Task: estimate the r2SCAN+rVV10 result for Si dangling bond back-bonded to two N and one O near the Si2N2O/Si(001) interface (3.5 Å into the amorphous Si2N2O from interface 1, total charge 0, reaction: Si• + HF → Si-F + H) (remark: one path at one site in one model; an end point may not be fully relaxed; not checked against measurements).
Answer: ΔE of reaction, isolated reactants to isolated products -0.83 eV